According to scalar-relativistic PBE0, the Si + Ir system (two neutral atoms in free space) (most stable electronic state found, E = 0 for the dissociated atoms) (remark: not checked against measurements; lacks spin-orbit coupling, which matters here) has an interaction energy (1.5 Å apart) of 6.297 eV, an interaction energy (1.6 Å apart) of 1.581 eV, an interaction energy (1.8 Å apart) of -3.279 eV and an interaction energy (2 Å apart) of -4.819 eV.

At the B2GP-PLYP-D3(BJ)//ωB97X-D3(BJ) level, the gas-phase dissociation GeMeI2 → GeI2 + CH3 (remark: not checked against measurements) shows a bond dissociation energy at 0 K of 1.39 eV.